Formula & System & Theory & Remark & 0 K thermochemical threshold energy [eV] \\
\hline
gas-phase ion-pair dissociation e⁻ + SiHFBr → SiHBr⁺ + F⁻ + e⁻ & - & PBE0-D3(BJ)//ωB97X-D3(BJ) & not checked against measurements & 10.74 \\
gas-phase ion-pair formation e⁻ + AsEt3 → AsEt2⁻ + C2H5⁺ + e⁻ & - & r2SCAN-D4//ωB97X-D3(BJ) & not checked against measurements & 9.92 \\
the gas-phase dissociative electron attachment e⁻ + CHF2O → HCOF⁻ + F & parent molecule: difluoromethoxy radical & r2SCAN-D4//ωB97X-D3(BJ) & not checked against measurements & 1.74 \\
the gas-phase dissociative ionization e⁻ + Mg(NMe2) → Mg + NMe2⁺ + 2 e⁻ & - & B2GP-PLYP-D3(BJ)//ωB97X-D3(BJ) & not checked against measurements; a ground state's spin is unsure; the ion is taken intact, though it has a lower isomer & 10.12 \\